Computed values

| Formula | Space group | System | Theory | Remark | Result |
|---|---|---|---|---|---|
| MgZnO2 (Pmc2₁) with 12.5% Nb substitution for Zn (2.6×10²¹ cm⁻³) | - | ordered alloy host, neutral dopants in a periodic supercell, lattice fixed at undoped r2SCAN values, C_s site, without spin-orbit coupling | HSE06 on r2SCAN geometries | not checked against measurements; the host is distorted throughout the cell; another form is close in energy, and other methods may prefer it | calculated majority-spin in-gap impurity band centroid above the valence band edge 3.32 eV; calculated minimum energy E_min of the impurity-derived majority-spin gap states (vs. VBM) 2.74 eV; calculated top of the majority-spin in-gap impurity band relative to the VBM 3.47 eV; occupancy of the majority-spin in-gap impurity band 100 %; Nb site-projected character of the majority-spin impurity band (IB) within the bandgap 42 %; weight of the majority-spin in-gap impurity band on the neighbors of Nb 7 % |
| amorphous Ga-Zn oxide (Ga:Zn = 1:5) | - | Zn atom (bonded to 3 O; to 4 O without the defect; 1.80 Å from the defect) at an O vacancy (charge +2; the missing O was bonded to 1 Ga and 2 Zn; nearest metals Zn at 1.8 Å, Zn at 1.8 Å, Ga at 2.9 Å, Zn at 3.1 Å and Zn at 3.5 Å) | DFT-r2SCAN | such values missed their lab check; a learned potential made the glass | electric quadrupole interaction constant C_Q(⁶⁷Zn) 48.4 MHz; η (EFG) 0.79 |
| cubic yttria | Ia-3 | Co at the Y position, ground-state structure at each charge state q | DFT-HSE06 | the supercell may bias an open shell's anisotropy; not checked against measurements | change in defect formation energy at -1.5% volumetric strain under hydrostatic deformation, charge state 0 -177 meV; change in defect formation energy at +1.5% volumetric strain under hydrostatic deformation, charge state 0 166 meV; formation energy relative to the unstrained crystal at -2% biaxial strain in the (001) plane, most stable orientation, defect charge 0 -284 meV; formation energy relative to the unstrained crystal at +2% biaxial strain in the (001) plane, most stable orientation, defect charge 0 171 meV; change in defect formation energy at -1% strain under uniaxial stress along [110] for charge state 0, most favorable orientation -77 meV; change in defect formation energy at +1% strain under uniaxial stress along [110] for charge state 0, most favorable orientation 20 meV |
| vapor-phase oxidative addition (OA) step CoH(PF3)3 + SiH4 → CoH2(SiH3)(PF3)3 | - | - | ωB97X-D3(BJ) | - | Si···H separation in the product after cleavage of this bond 2.16 Å; residual Si···H Mayer bond order in the product after cleavage of that bond 0.17; d(Co–Si) of the new bond in the product 2.25 Å; Mayer's bond order for the new cobalt-silicon bond in the reaction product 0.73; d(Co–H) of the new bond in the product 1.47 Å; Mayer's bond order for the new cobalt-hydrogen bond in the reaction product 0.65 |
| gallium(III) nitride | - | B-B pair (B_{Ga}–B_{Ga}), charge +1, C1 symmetry, local vibrational mode: the 2nd highest of 13 found about its light atoms | PBEsol at r2SCAN's lattice | further local modes may be missing | wave number within the harmonic approximation 929 1/cm |
| amorphous In-Ga oxide (In:Ga = 1:2) | - | O atom (neighbours Ga at 1.84 Å (which has 5 O), Ga at 1.90 Å (5 O), In at 2.12 Å (6 O)), defect-free, quenched sample 4 | LAK ΔSCF on r2SCAN geometries | not checked against measurements; a learned potential made the glass | O 1s binding energy relative to the average for oxygen in the defect-free film -0.27 eV |
| In-N bond breaking by HF(aq) in InN modeled as an InF2(H2O)-NHIn(OH)2(H2O) cluster | - | plus 3 explicit H2O, etchant conc. 1 M, route beginning with attachment of the incoming group to the metal | ωB97M-V/C-PCM//B3LYP-D4 | this method missed its lab check; the change with temperature is unreliable; the metal has fewer neighbors than in many solids, so may react far more easily than its film; the metal may hold too few waters; ωB97M-V's barriers on metals are below measured ones; forms with a further bridge, which can be much lower, were left out | log10 of the Eyring rate constant per bond (s⁻¹) at 80 °C and 1 M etchant 0.9 |
| the reaction Al(CH3)2* + NiCl2* → Al(CH3)2Cl* + NiCl* on Al-terminated NiAl(100) | - | - | r2SCAN+rVV10//rev-vdW-DF2 | the same calculation in rev-vdW-DF2 missed its lab check; close to its periodic image, so may depend on the cell's size; further bonds break past the saddle | barrier height from the separately adsorbed reactants 0.53 eV |
| chlorine interstitial defect in amorphous In-Ga-Zn oxide of metal composition In:Ga:Zn = 1:2:1 | - | - | DFT-r2SCAN | a learned potential made the glass; not checked against measurements; a lower hop is often missed; one hop doesn't show how mobile it is | σ_site of the lowest single-jump barrier for Cl migration, charge -1 0.92 eV |
| O interstitial close to the Ge(001)/HfO2 interface | - | 0.5 Å into the Ge from interface 1, the upper (001) face of Ge against HfO2, bonded to 2 Ge at charge +2, bonded to 1 Ge + 1 Hf at charge -2 | TASK | one site in one model; one charge is only metastable; includes a wider rearrangement of the stack; not converged with the cell's size; the same calculation in HSE06 missed its lab check | Fermi energy relative to the Ge VBM at which charge states +1 and 0 are equally stable -0.10 eV |
| N absorbed interstitially beneath the Si-terminated RhSi(011) surface (MnP-type structure) | - | with b < a < c, 5.1 N/nm² adsorbed layer (4 per cell), its most weakly bound atom at the lowest-energy site 2.15–4.3 Å deep, the rest of the layer staying on the surface | rev-vdW-DF2 | - | Δr_max of the host atoms (due to all N in the cell) 1.42 Å; total host strain energy E_strain from all N atoms in the cell 5.28 eV |
| unpassivated (0001) face of hexagonal La2O3 | - | ordered monolayer of the phosphonic acid C18H39O3P (R-PO(OH)2 → RPO3H* + H*, R = octadecyl, H* on a surface anion), 4.99 molecules per square nanometre, with 2 in the computational cell | BEEF-vdW on rev-vdW-DF2 geometries | this kind of calculation missed its lab check; such changes were mostly too negative; protons moved, so the layer isn't quite the equation's product; includes a rearrangement of the surface | change in work function after coating, taken as the vacuum-level step with band bending neglected 0.31 eV |
| interstitial carbon close to the interface of SiO2 with the (1-100) face of 4H-SiC | - | 6.2 Å into the 4H-SiC from interface 2, bonded to 1 C + 2 Si at charge +2, bonded to 4 Si at charge -2, Fermi level at the VBM of 4H-SiC, against graphite | HISS | one site in one model; not checked against measurements | defect formation energy E_f for q = +2 3.83 eV; defect formation energy E_f for q = +1 4.80 eV; defect formation energy E_f for q = 0 6.52 eV |
| gallium(III) arsenide | - | N in an interstitial position, ground-state structure at each charge state q | DFT-HSE06 | - | hydrostatic strain-induced shift in formation energy for charge state q = -1 at ΔV/V = -1.5%, with E_F at the valence band maximum 71 meV; hydrostatic strain-induced shift in formation energy for charge state q = -1 at ΔV/V = +1.5%, with E_F at the valence band maximum -71 meV; change in defect formation energy at -2% biaxial strain in the (001) plane, most favorable orientation, charge state -1, Fermi level at the VBM -239 meV; change in defect formation energy at +2% biaxial strain in the (001) plane, most favorable orientation, charge state -1, Fermi level at the VBM -373 meV; E_form(ε = -1%) − E_form(ε = 0), uniaxial σ ∥ [110], q = -1, E_F = E_V, lowest-energy orientation -123 meV; E_form(ε = +1%) − E_form(ε = 0), uniaxial σ ∥ [110], q = -1, E_F = E_V, lowest-energy orientation -103 meV |
| amorphous 1:1:4 indium-gallium-zinc oxide | - | In atom (bonded to 5 O; 2.92 Å from the defect) at interstitial H (charge -1; as H on metal; nearest metals Zn at 1.6 Å, Zn at 1.7 Å, In at 2.9 Å, In at 2.9 Å and Zn at 3.0 Å) | HSE06 on r2SCAN geometries | such values missed their lab check, which had only other elements; a learned potential made the glass; usually not the lowest form at this charge | ¹¹⁵In C_Q -273 MHz |
| ruthenium metal | P63/mmc | cleavage fracture on a (0001) plane decorated with Te_Ru substitutional defects, Te coverage 3.95 atoms nm⁻² or 1 per 4 primitive 1×1 cells, no net cell charge, cleavage through a 2.13 Å interlayer gap | PBEsol on rescaled r2SCAN geometries | not checked against measurements | relaxed work of separation W_sep (both surfaces combined) 4.35 J m-2 |
| amorphous 1:4:1 indium-gallium-zinc oxide | - | O atom (bonded to 2 Ga and 1 Zn; 3.75 Å from the defect) at an O vacancy holding one H (charge +1; as H on metal; the missing O was bonded to 1 In and 2 Ga; nearest metals Ga at 2.0 Å, In at 2.1 Å, Ga at 2.2 Å, Ga at 3.1 Å and In at 3.6 Å) | HSE06 on r2SCAN geometries | such values missed their lab check; a learned potential made the glass | ¹⁷O QCC (C_Q) 6.11 MHz |
| gallium antimonide | - | vacancy-Be pair (V_{Sb}–Be_{Ga}), ground-state structure at each charge state q | DD-r2SCAN | not checked against measurements | lowest principal value of the elastic dipole tensor for q = +2, E_F = E_VBM (positive = expansive) 5.3 eV; second-largest principal value of the elastic dipole tensor P_ij at q = +2 with the Fermi level at the valence band edge (positive sign for expansion) 5.3 eV; maximum principal elastic dipole, charge +2, E_F − E_VBM = 0 (positive for expansion) 6.2 eV |
| the reaction SiH4* → SiH3* + H* on Si-terminated IrSi(011) (axes b < a < c) precovered with 7.6 Si per nm² | - | 1.57 nm² cell | harmonic transition-state theory on r2SCAN+rVV10//rev-vdW-DF2 | the same calculation in rev-vdW-DF2 missed its lab check on clean surfaces' barriers | log10(k_f/s⁻¹) at 200 °C 9.5; log10(k_f/s⁻¹) at 300 °C 9.7; log10(k_f/s⁻¹) at 400 °C 9.9; log10 of the reverse rate constant in s⁻¹ at 300 °C, per site at unit coverages 1.0; log₁₀ of the surface reaction probability per collision from the gas phase at 300 °C -1.5 |
| Ir(hfac)(CO)2(ads) → Ir(CF3C(O)CC(CF3)O)(CO)2(ads) + H(ads) on Ir(211) bearing 7.7 NH per square nanometre | - | 1.82 nm² cell, hfac: hexafluoroacetylacetonate | RPBE//rev-vdW-DF2 | the barrier may be far too high, as the path may not begin at the reactant's lowest pose; it binds differently on the clean surface | transition-state energy relative to that on the clean surface, both referenced to the gas phase 3.13 eV |
| wurtzite Al0.75Sc0.25N with 2.08% Mg and 2.08% Zr on the cation sublattice | - | 0 GPa, one Al34Sc12ZrMgN48 quasirandom supercell, spatially uniform +P to −P switching through P6_3/mmc | DFT-PBEsol | not checked against measurements | activation barrier for ferroelectric switching 76.2 meV per formula unit; relative energy of the reversed state (initial state = 0, dopants not redistributed) 6.2 meV per formula unit; P_s = ΔP/2 along the c axis 113.3 μC/cm2 |
| amorphous phase of GeSe2 | - | reaction Ge-Se + HF → Ge-F + H-Se of one molecule with one Ge-Se bond, single typical site: bond length 2.41 Å, Ge under attack with 4 Se neighbors, departing Se with 2 Ge neighbors and a bond angle of 103° | PBE0-D3(BJ) on r2SCAN+rVV10 geometries | a learned potential made the glass; a higher saddle may lie on the way | calculated zone-centre energy gap of the cell at the reaction's saddle point 2.49 eV |
| Al2O3/Ga-terminated GaAs(001) | - | added Mg atom (bonded to 3 O at 1.94 to 2.02 Å and 1 As at 2.48 Å; 0.2 Å into the amorphous Al2O3 from the interface) at a Ga dangling bond (backed by two As and one O) with Mg in place of the Ga (charge +2; 0.2 Å into the amorphous Al2O3 from the interface) in a stack | DFT-HSE06 | one small model of the interface; includes a wider rearrangement of the stack; atoms move off their sites; the defect has rebonded away from its first site | ground-state IAO charge of Mg 1.61 e |
| niobium monocarbide | Fm-3m | vacancy-assisted Ir migration, replacing niobium, with a niobium-site vacancy as its partner | RPBE on r2SCAN geometries | the same calculation in r2SCAN missed its lab check; the ideal crystal is unstable in this method | activation energy for diffusion with a frozen-in vacancy concentration 3.69 eV |
| tetragonal rutile stannic oxide | - | Cu at the Sn position, charge state -1, 2 unpaired electrons | DFT-r2SCAN | - | Cu self-force constant along the softest principal axis 12.8 eV/Å²; intermediate principal on-site spring constant k_mid of copper 13.1 eV/Å²; Cu self-force constant along the stiffest principal axis 18.7 eV/Å² |
| aqueous [Cu(H2PO2)(H2O)2] | - | distorted T-shaped, singlet, ligand bound by 1 O; ligand, in any protonation state: hypophosphite | B3LYP-D4/C-PCM with no outer waters | - | highest ν_harm 3816 1/cm |
| α-quartz SiO2 | P3221 | S on O's site next to Zr on Si's site, net spin 1 μB at charge +3 and 0 μB at charge +2, in a metastable form at charge +2 | DFT-r2SCAN | it has rearranged away from the named sites; an unsure charge correction; one vibration describes it poorly; from an extrapolated curve; such barriers missed their lab check, and real ones can be far lower | activation barrier for capture of a hole at charge +2, Marcus model 0.27 eV |
| indium zinc oxide (amorphous, 2 In per 1 Zn) | - | Zn atom (bonded to 4 O; 3.99 Å from the defect) at an O vacancy (charge 0; the missing O was bonded to 4 In; nearest metals In at 1.4 Å, In at 2.0 Å, In at 2.4 Å, In at 2.8 Å and Zn at 3.7 Å) | LAK on r2SCAN geometries | such values missed their lab check; a learned potential made the glass | electric quadrupole interaction constant C_Q(⁶⁷Zn) -22.3 MHz |
| substitutional Si replacing Hf at the monoclinic HfO2 (-111) twin boundary | - | charge number 0, interfacial solute concentration of one atom per 1.32 nm^2 | DFT-PBEsol | not checked against measurements | effect of solute on work of separation, per solute atom, Rice-Wang (positive = cohesion-enhancing, negative = embrittling), without solute rearrangement to other surface sites 2.48 eV |
| otherwise H-covered Ge(001) with a (2×1) reconstruction | - | reaction PHC(CH3)3* → PH2* + CH2C(CH3)2(g) (β-hydride elimination; the group's β H atom goes to the P atom that bore the alkyl) at the two atoms of one dimer (Ge-PHC(CH3)3 and Ge-H), slab model with a 2.56 nm² lateral cell | HSE06-D3(BJ)//r2SCAN+rVV10 with a CCSD(T) cluster correction | not checked against measurements | ΔE_rxn (separated products) 1.26 eV; reaction energy to the adsorbed products, before desorption 1.00 eV; ΔE_des of the gaseous product 0.25 eV |
| V_O filled by one H in amorphous In-Ge-O, In:Ge = 5:1 | - | site average | DFT-HSE06 | a learned potential made the glass; not checked against measurements; leaves out levels buried in the valence band, so may be too shallow; some of its traps are shallow in r2SCAN, and may ionise in a larger cell | filled Kohn-Sham defect level relative to the conduction band minimum, charge -1 -0.64 eV |
| 1T-hafnium disulphide | - | Pd at the Hf position | r2SCAN+rVV10 | - | QTAIM charge of the Pd atom with the defect in the 0 charge state 0.62 e; QTAIM charge of the Pd atom with the defect in the -1 charge state 0.57 e; QTAIM charge of the Pd atom with the defect in the -2 charge state 0.42 e |